Computed values

HSE06 on r2SCAN geometries predicts that an O atom (bonded to 2 In and 1 Ga; 3.60 Å from the defect) at interstitial H (charge -1; as a hydroxyl; nearest metals Ga at 2.4 Å, Ga at 2.5 Å, Ga at 2.7 Å, In at 2.8 Å and Ga at 2.9 Å) in amorphous InGaZnO4 (remark: such values missed their lab check; a learned potential made the glass; it may ionize in a larger cell; metals trap two of the electrons, and in HSE06 such forms are almost never as stable as charge +1; the sign means little, as η is near 1) has a quadrupole coupling C_Q of ¹⁷O of 4.62 MHz.